Calculated properties

Task: estimate the HSE06 on r2SCAN geometries result for an In atom (with a share of the trapped electrons; neighbours O at 2.09, 2.12 and 2.19 Å; nearest metal Zn at 2.65 Å; 1.49 Å from the defect) at an O vacancy (charge 0; the missing O was bonded to 1 In and 3 Zn; nearest metals In at 1.5 Å, Zn at 2.0 Å, Zn at 2.1 Å, Zn at 2.2 Å and Ga at 3.9 Å) in InGaZnO4 in the amorphous state (remark: such values missed their lab check, which had only other elements; a learned potential made the glass).
Answer: ¹¹⁵In NQCC (C_Q) -247 MHz and electric field gradient asymmetry parameter 0.69